At the r2SCAN meta-GGA level, Ca₂AlRhO₆ (C2/m) shows a rhodium site moment of 0.85 μB.
At the r²SCAN+rVV10 level, MgAl₂Te₃Se (P1) shows a hole effective mass along a direction 7° from [011] of 0.61 m_e, a hole effective mass along a direction 8° from [110] of 1.1 m_e and a hole effective mass along a direction 17° from [11̄1] of 4.8 m_e.
According to r2SCAN meta-GGA, Zr₂FePd₉ (P4/mmm) has an incompressibility of 185 GPa.
According to r2SCAN meta-GGA, Au6ZnSn2 (Cmmm) has an orbital-resolved DOS at E_F for Au 5d (eV⁻¹ per Au atom) of 0.093, an orbital-resolved DOS at E_F for Zn 3d (eV⁻¹ per Zn atom) of 0.007, an orbital-resolved DOS at E_F for Sn 5s (eV⁻¹ per Sn atom) of 0.13 and an orbital-resolved DOS at E_F for Sn 5p (eV⁻¹ per Sn atom) of 0.50.
According to HSE06 hybrid DFT, Cs₂K₂IrO₄ (C2/m) has a calculated direct gap E_g^dir of 2.40 eV.
According to r²SCAN+rVV10, C11H11NOS2 (P-1) has an elastic modulus c45 of -0.8 GPa, an elastic modulus c46 of -2.3 GPa and an elastic modulus c56 of 1.8 GPa.
At the HSE06 hybrid DFT level, RbBeGaBr₄ (P2₁/m) shows a calculated direct gap E_g^dir of 4.04 eV and a calculated E_gap with SO coupling of 3.97 eV.
At the r2SCAN meta-GGA level, La₅Ag₂Si₂ (Cmce) shows a 5d-projected electron count per La site in the occupied bands of 2.2, a lanthanum 5d band centre (filled states only, Fermi level at zero) of -1.53 eV, a 4f-projected electron count per La site in the occupied bands of 0.1, a lanthanum 4f band centre (filled states only, Fermi level at zero) of -1.35 eV, a 4d-projected electron count per Ag site in the occupied bands of 9.7 and a silver 4d band centre (filled states only, Fermi level at zero) of -5.09 eV.
At the r2SCAN meta-GGA level, Y₄Pt₂Ga₅ (P2/m) shows an unscreened plasma energy of the conduction electrons of 4.19 eV, a minimum principal-axis bare plasma energy ħω_p,min of 3.35 eV, an energy of the lowest-lying plasmon of 13.97 eV, a plasmonic FOM (−Re ε/Im ε) at 633 nm of 0.39, a total solar absorptance of an opaque surface of 36 % and a VLT (10 nm film) of 29 %.
According to r2SCAN meta-GGA, Sr₃In₂Ga₂ (C2/m) has an orbital-resolved DOS at E_F for Sr 4d (eV⁻¹ per Sr atom) of 0.32, an orbital-resolved DOS at E_F for In 5s (eV⁻¹ per In atom) of 0.025, an orbital-resolved DOS at E_F for In 5p (eV⁻¹ per In atom) of 0.46, an orbital-resolved DOS at E_F for Ga 4s (eV⁻¹ per Ga atom) of 0.009 and an orbital-resolved DOS at E_F for Ga 4p (eV⁻¹ per Ga atom) of 0.23.
At the r²SCAN+rVV10 level, PuBi₂ (Cmcm) shows an orbital-resolved DOS at E_F for Pu 6d (eV⁻¹ per Pu atom) of 0.28, an orbital-resolved DOS at E_F for Pu 5f (eV⁻¹ per Pu atom) of 1.74, an orbital-resolved DOS at E_F for Bi 6s (eV⁻¹ per Bi atom) of 0.027 and an orbital-resolved DOS at E_F for Bi 6p (eV⁻¹ per Bi atom) of 0.26.
At the r²SCAN+rVV10 level, SrMnGaP (P4/nmm) shows a width of the hyperbolic frequency range of 0.51 eV and an average interband dielectric loss factor ε″ over the 800–2500 nm band of 13.
According to GW (G0W0@r²SCAN), Bi4GeTe7 (P-3m1) has a calculated bandgap energy of 0.99 eV. In experiments on it, the band gap is 0.21 eV (electrical resistivity).
At the r2SCAN meta-GGA level, Mg3Ni8Sn (R3m) shows an interband part of Im ε(ω) at a photon energy of 3 eV of 8.3 and an interband part of Im ε(ω) at a photon energy of 5 eV of 7.2.
According to r²SCAN with spin–orbit coupling, MgVZn6 (P4/mmm) has a μ_orb of V (spins ∥ c) of -0.031 μB and a V orbital moment for magnetization along the a axis of -0.033 μB.
At the HSE06 hybrid DFT level, RbBiSe2 (R-3m) shows a calculated direct gap E_g^dir of 2.12 eV, a calculated E_gap with SO coupling of 1.15 eV and a calculated direct gap E_g,dir with spin-orbit coupling included of 1.50 eV.
At the r²SCAN+rVV10 level, C₁₈H₂₈Br₂ (P1̄) shows a main component V_zz of the EFG tensor at Br of 72.8 ×10²¹ V/m², a (V_xx − V_yy)/V_zz at the Br site of 0.11, an absolute value of the nuclear quadrupole coupling constant of bromine of 543 MHz and a highest ν_NQR(Br) of 272 MHz.
According to r2SCAN meta-GGA, Ba2Sr6RhPd (Fm-3m) has a shear elastic modulus of 10.9 GPa, a modulus of elasticity of 27.3 GPa, a transverse contraction ratio of 0.26, a density ρ of 3.68 g/cm3, an incompressibility K of 18.7 GPa and a universal elastic anisotropy index of 0.01.
At the r2SCAN meta-GGA level, TaNbO₅ (Cc) shows an E_coh (SOC) of 6.95 eV per atom.
According to r²SCAN+U+rVV10, Cs₂KMn₃Cl₉ (R3m) has an energy above the convex hull of 14 meV atom⁻¹ and a density ρ of 3.27 g/cm3.
According to r2SCAN meta-GGA, Ba₂PtGa₇ (P4̄m2) has a reflectivity (450 nm) of 56 %, a reflectivity (550 nm) of 60 %, a reflectivity (633 nm) of 61 % and a reflectivity (650 nm) of 60 %.
At the r²SCAN+rVV10 level, Ba₂SnS₄ (Pna2₁) shows a d_NN(Sn–S) of 2.36 Å and a d_NN(Ba–S) of 3.08 Å.
According to r2SCAN meta-GGA, Ti₄NiRu (P4/mmm) has a main component V_zz of the EFG tensor at Ni of -1.16 ×10²¹ V/m², a (V_xx − V_yy)/V_zz at the Ni site of 0.00, an absolute value of the nuclear quadrupole coupling constant of nickel of 4.55 MHz, a highest ν_NQR(Ni) of 2.27 MHz, a main component V_zz of the EFG tensor at Ru of 0.79 ×10²¹ V/m² and a (V_xx − V_yy)/V_zz at the Ru site of 0.00.
According to r2SCAN meta-GGA, Ba2Nb2TeO10 (Pbca) has a main component V_zz of the EFG tensor at Ba of -3.87 ×10²¹ V/m², a (V_xx − V_yy)/V_zz at the Ba site of 0.61, an absolute value of the nuclear quadrupole coupling constant of barium of 22.1 MHz, a highest ν_NQR(Ba) of 11.7 MHz, a main component V_zz of the EFG tensor at Nb of -5.85 ×10²¹ V/m² and a (V_xx − V_yy)/V_zz at the Nb site of 0.84.
According to r²SCAN shifted to the HSE06 gap, Cd₂GeSiP₄ (I4̄) has a refractive index extrapolated to infinite wavelength of 3.11, a high-frequency dielectric constant of 9.65, a n at 589 nm of 3.58, a birefringence in the long-wavelength limit of 0.015, a double refraction for 589 nm light of 0.063 and a threshold energy for direct absorption of 1 per micrometer of 2.35 eV.
According to r²SCAN+rVV10 shifted to the HSE06 gap, Ba₈RhP₃Br₄ (R3̄m) has a refractive index extrapolated to infinite wavelength of 2.53, a high-frequency dielectric constant of 6.38, a n at 589 nm of 3.57, a birefringence in the long-wavelength limit of 0.083, a double refraction for 589 nm light of 0.265 and a threshold energy for direct absorption of 1 per micrometer of 2.06 eV.
At the r2SCAN meta-GGA level, YFe₆Ge₆ (Cmcm) shows a magnetic moment of 0.00 μ_B/atom.
According to r2SCAN meta-GGA, Sr₂MgN₂ (Ibam) has a ⟨q_Bader⟩(Sr) of 1.37 e, a ⟨q_Bader⟩(Mg) of 1.64 e and a ⟨q_Bader⟩(N) of -2.19 e.
According to r2SCAN meta-GGA, Zr₅Rh₆Zn (Immm) has an interband part of Im ε(ω) at a photon energy of 3 eV of 16 and an interband part of Im ε(ω) at a photon energy of 5 eV of 14.
At the r²SCAN+U level, NiAu₂GeO₄ (P2/m) shows an elastic modulus c11 of 263 GPa, an elastic modulus c12 of 94.1 GPa, an elastic modulus c13 of 115 GPa, an elastic modulus c22 of 260 GPa, an elastic modulus c23 of 114 GPa and an elastic modulus c33 of 458 GPa.
At the r2SCAN meta-GGA level, Pu₂TcAu (P4/mmm) shows a ⟨q_Bader⟩(Pu) of 0.91 e, a ⟨q_Bader⟩(Tc) of -0.90 e and a ⟨q_Bader⟩(Au) of -0.91 e.
At the r²SCAN+rVV10 level, Cs4PbO3 (P21) shows a d_NN(Pb–O) of 2.16 Å and a d_NN(Cs–O) of 2.74 Å.